First-principles data

crystal	system	theory	remark	bonded O–Si distance [Å]	interatomic distance of the O-Hf bond (substrate to adsorbate) [Å]	H···A distance as acceptor A in O–H···A [Å]
α-quartz SiO₂(0001) with a geminal silanol density of 9.7 nm⁻²	surface O atom (bonded to Si, and to Hf of the adsorbate; accepting an H bond from O; 0.3 Å above the adsorbate-free surface's top heavy atom) beside reacted Hf(NEtMe)4 (turned into C12H33HfN4 (with H from the slab, on O)), coverage 0.70 × 10¹⁴ cm⁻²	r²SCAN+rVV10	other products may be lower	1.61	2.22	1.62